{"formula": "Ni₆SiZn₅", "sg": "Immm, no. 71", "xc": "r2SCAN meta-GGA", "imaginary part of the dielectric constant due to interband transitions at 0.5 eV": 51, "imaginary part of the dielectric constant due to interband transitions at 0.75 eV": 47, "imaginary part of the dielectric constant due to interband transitions at 1 eV": 22, "imaginary part of the dielectric constant due to interband transitions at 1.25 eV": 18, "imaginary part of the dielectric constant due to interband transitions at 1.5 eV": 18, "imaginary part of the dielectric constant due to interband transitions at 2 eV": 13}
{"formula": "Al₄GaY", "sg": "Immm, no. 71", "xc": "r2SCAN meta-GGA", "per-atom electron population of the occupied Al(3p) states": 2.0, "occupied Al 3p band center relative to the Fermi level [eV]": -3.43}
{"formula": "C₂₈H₂₄N₆NiO₄S₄", "sg": "P1̄, no. 2", "xc": "HSE06 hybrid DFT", "calculated direct gap E_g^dir [eV]": 1.81, "bandgap calculated with spin–orbit coupling (SOC) [eV]": 1.74}
{"formula": "Ca₃Ge₄Mn₄", "sg": "I4̄3m, no. 217", "xc": "r2SCAN meta-GGA", "formation energy [eV per atom]": -0.5}